Simulation summary

[r²SCAN] bixbyite In2O3 (Ia-3), interstitial F, charge -1, C3 symmetry, atom: the defect's F, with 4 In and 6 O as neighbours: highest local vibrational mode (LVM) frequency with only this atom allowed to move = 409 cm^-1, middle principal Einstein frequency of the atom with the rest of the lattice held fixed = 408 cm^-1, Einstein wavenumber along the softest principal axis (all other atoms fixed) = 268 cm^-1
[HSE06 at r2SCAN's lattice] diamond cubic Si (Fd-3m), As on Si's site next to S on Si's site, charge 0, Cs but nearly C3v symmetry, atom: the defect's S, with 3 Si as neighbours: Einstein wavenumber ν̃_E in the stiffest direction with the remaining atoms held fixed (supercell of 64 sites, one k-point) = 306 cm^-1